Computed values

CdMgGe (F4̄3m, #216) (+2.25% uniaxial strain along [111], other dimensions held) was studied in DFT-r2SCAN, where its average nearest-neighbour interatomic distance equals 2.787 Å, its minimum first-shell coordination distance d_min of Cd equals 2.788 Å and its longest center-to-vertex distance in the Cd coordination polyhedron equals 2.829 Å.